| crystal | space group | functional | mean Sc–neighbor distance (8 nearest neighbors) [Å] |
|---|---|---|---|
| HfSc₂Ru₄In | C2/m | DFT (r2SCAN) | 2.774 |
| LaScCo2GeSi | Imm2 | DFT (r2SCAN) | 2.767 |